Calculated properties

Calculations on Ni(N,N,N',N'-tetramethylethylenediamine)Cl2* + AlCl2* → Ni(N,N,N',N'-tetramethylethylenediamine)Cl* + AlCl3* on Al-terminated Ni2Al3(10-11) (tmeda: tetramethylethylenediamine) with optB88-vdW//rev-vdW-DF2 (remark: the same calculation in rev-vdW-DF2 missed its lab check) yield an activation energy relative to the separately adsorbed reactants of 0.23 eV. With r²SCAN+rVV10//rev-vdW-DF2, we obtain for the reaction of adsorbed cyclo[CH(O)CH2CH2CHCHCH2CH2CH] with adsorbed O to adsorbed cyclo[C(O)CH2CH2CHCHCH2CH2CH] and OH on Pt(111) (remark: the same calculation in rev-vdW-DF2 missed its lab check) an activation energy relative to the separately adsorbed reactants of 1.74 eV. With RPBE//rev-vdW-DF2, we obtain for the reaction H2O* + F* → HF* + OH* on Ir(211) precovered with 12.8 F per nm² (1.09 nm² cell) (remark: the layer rearranges into a higher form than its reference, and a lower one may exist; the top lies below the separated reactants or products) an activation energy relative to the separately adsorbed reactants of 1.03 eV. With RPBE//rev-vdW-DF2, we obtain for the reaction Rh(MeCp)(chd)* + H* → Rh(chd)* + MeCpH* on Rh(211) precovered with 11.2 H per nm² (1.78 nm² cell, MeCpH: 1-methylcyclopentadiene, chd: 1,3-cyclohexadiene) (remark: an adsorbate's ring lies on the surface, and has nearly left its metal; the barrier may be too low, as DFT didn't follow the whole path; only an estimate, as no saddle converged) an activation energy relative to the separately adsorbed reactants of 0.96 eV. Calculations on the step in which adsorbed Al(C2H5)3 and adsorbed RuCl2(CO)3 react to give adsorbed Al(C2H5)3Cl and adsorbed RuCl(CO)3 on Al/Ru-terminated RuAl(110) with optB88-vdW//rev-vdW-DF2 (remark: the same calculation in rev-vdW-DF2 missed its lab check; the barrier may be too low, as DFT didn't follow the whole path) yield an activation energy relative to the separately adsorbed reactants of 0.93 eV. Calculations on the reaction MoHCp(CO)3* + O* → MoHCp(CO)2* + CO2* on Mo(110) precovered with 11.4 O per nm² (1.75 nm² cell) with optB88-vdW//rev-vdW-DF2 (remark: the same calculation in rev-vdW-DF2 missed its lab check on clean surfaces' barriers; a bond is so stretched that an adsorbate may be little more than its pieces; it may split as it lands; the layer rearranges into a lower form than its reference; the layer has a lower arrangement that the search missed; the barrier may be far too high, as the path may not begin at the reactant's lowest pose; the layer rearranges into a higher form than its reference, and a lower one may exist) yield an activation energy relative to the separately adsorbed reactants of 2.61 eV. Calculations on the reaction H2* + I* → HI* + H* on Al-terminated D023-ZrAl3(110) with optB88-vdW//rev-vdW-DF2 (remark: the same calculation in rev-vdW-DF2 missed its lab check) yield an activation energy relative to the separately adsorbed reactants of 1.61 eV. Calculations on the reaction Hf(NH)Cl* + H* → Hf(NH)* + HCl* on the Hf/N-terminated HfN(100) surface with RPBE//rev-vdW-DF2 (remark: freeing the products takes more than this barrier; the path's real top is probably higher; only an estimate, as no saddle converged; a reactant or product has no intact minimum) yield an activation energy relative to the separately adsorbed reactants of 3.03 eV. Calculations on Nb(CH3)3Cl2* + H* → Nb(CH3)2Cl2* + CH4* on Si-terminated NbSi2(10-12) with a H precoverage of 9.8 per nm² (simulation cell of 1.53 nm² in the surface plane) with RPBE//rev-vdW-DF2 (remark: the layer rearranges into a higher form than its reference, and a lower one may exist) yield an activation energy relative to the separately adsorbed reactants of 0.37 eV and a TS energy shift, covered minus clean surface, gas-referenced of 0.66 eV. Calculations on the reaction HCl* + O* → OH* + Cl* on Si-terminated ZrSi2(021) (axes c < a < b) with rev-vdW-DF2 (remark: this method missed its lab check) yield an activation energy relative to the separately adsorbed reactants of 0.01 eV. With RPBE//rev-vdW-DF2, we obtain for the reaction Ru(dmpd)2* + O* → Ru(dmpd)* + CH3C(CH2)CHC(CH3)CH2O* on Ru(0001) (dmpd: 2,4-dimethylpentadienyl) (remark: the path may rise further; only an estimate, as no saddle converged) an activation energy relative to the separately adsorbed reactants of 0.71 eV. With RPBE//rev-vdW-DF2, we obtain for Co(CH2CHCH2)(CO)3* + H* → Co(CO)3* + CH3CHCH2* on Si-terminated CoSi2(111) with a H precoverage of 8.1 per nm² (simulation cell of 1.49 nm² in the surface plane) (remark: the layer has a lower arrangement that the search missed; the barrier may be far too high, as the path may not begin at the reactant's lowest pose; only an estimate, as no saddle converged) an activation energy relative to the separately adsorbed reactants of 1.86 eV.